First-principles data

With r2SCAN+U, we obtain for Mg2FeNb2O8 (C2/c) (remark: the magnetic order is undecided) a net spin moment of 0.31 Bohr magnetons per atom.
Calculations on Nd3PS2 (Immm) with r2SCAN (remark: 4f moments left out) yield a net spin moment of 0.00 Bohr magnetons per atom.
With r2SCAN+rVV10, we obtain for AgZn5 (P-62m) a net spin moment of 0.00 Bohr magnetons per atom.
With r2SCAN0, we obtain for Sr3GeO5 (P4/ncc) a net spin moment of 0.00 Bohr magnetons per atom.
With r2SCAN+U, we obtain for Mg3FeO4 (Pm-3m) (remark: the magnetic order is undecided) a net spin moment of 0.00 Bohr magnetons per atom.
With r2SCAN+U, we obtain for Cs3MoF6 (Fm-3m) (remark: the magnetic order is undecided) a net spin moment of 0.30 Bohr magnetons per atom.
Calculations on Th2(CN2)N2 (P-3m1) with HSE06 yield a net spin moment of 0.00 Bohr magnetons per atom.
With HSE06, we obtain for CaO a net spin moment of 0.00 Bohr magnetons per atom.
With r2SCAN+U, we obtain for Ca3FeMoO7 (Cm) a net spin moment of 0.00 Bohr magnetons per atom.
Calculations on SrCaZn (Pnma) with r2SCAN yield a net spin moment of 0.00 Bohr magnetons per atom.
Calculations on Ba2Pd (Pnma) with r2SCAN yield a net spin moment of 0.00 Bohr magnetons per atom.
Calculations on PmMgIn2 (P4/mmm) with r2SCAN+rVV10 (remark: 4f moments left out) yield a net spin moment of 0.00 Bohr magnetons per atom.
Calculations on SmMn2O5 (Pbam) with r2SCAN (remark: 4f moments left out) yield a net spin moment of 0.00 Bohr magnetons per atom.
With r2SCAN, we obtain for TmHgO (P4/nmm) (remark: 4f moments left out) a net spin moment of 0.00 Bohr magnetons per atom.
With r2SCAN, we obtain for Lu2Mo2C3 (C2/m) a net spin moment of 0.00 Bohr magnetons per atom.
Calculations on Sn3Te4 (R-3m) with HSE06 yield a net spin moment of 0.00 Bohr magnetons per atom.
With r2SCAN, we obtain for orthorhombic CuS a net spin moment of 0.00 Bohr magnetons per atom.
Calculations on Cu2CdSiTe2Se2 (Fmm2) with r2SCAN yield a net spin moment of 0.00 Bohr magnetons per atom.
Calculations on RbAlTe2 (I4/mcm) with r2SCAN+rVV10 yield a net spin moment of 0.00 Bohr magnetons per atom.
Calculations on AuBi2 (Pa-3) with r2SCAN+rVV10 yield a net spin moment of 0.00 Bohr magnetons per atom.
With r2SCAN, we obtain for Gd7Ir2Se2 (Imm2) a net spin moment of 0.00 Bohr magnetons per atom.
With r2SCAN+rVV10, we obtain for Sn5O6 (P21/c) a net spin moment of 0.00 Bohr magnetons per atom.
With r2SCAN, we obtain for Ti3Mo (Cmcm) a net spin moment of 0.00 Bohr magnetons per atom.
Calculations on Mg2In2Se4S (P-3m1) with r2SCAN yield a net spin moment of 0.00 Bohr magnetons per atom.